| Formula | Space group | Case | Functional | Remark | Work function [eV] |
|---|---|---|---|---|---|
| C₂MoTi | R3̄m, #166 | (112̄0) slab, film thickness 9.1 Å | DFT (LDA) | - | 4.3 |
| copper(II) telluride | - | phosphorus atom occupying a tellurium lattice site in a sheet, 6.25% P-doped | DFT-PBE | doubtful | 4.6 |
| ordered W₀.₆Mo₀.₄ | Fmmm, #69 | (010) slab, film thickness 8.9 Å | DFT-PBEsol | - | 4.9 |
| tantalum digermanide | Fddd, #70 | (001) slab, film thickness 4.4 Å | DFT-PBEsol | - | 4.4 |
| aluminum | - | slab cut parallel to the (001) plane, ≈10 Å thick, Al → In substitution at the outermost Al sites | DFT-PBEsol | doubtful | 3.8 |
| IMoP | P6₃mc, #186 | ultrathin sheet, 3-layer stack | rev-vdW-DF2 | doubtful | 3.6 |
| PbSe₃Sn | - | ultrathin sheet | SCAN | doubtful | 6.0 |
| bismuth antimonide | P2/m, #10 | (001) slab, film thickness 12.8 Å | PBE+D3(BJ) | - | 3.9 |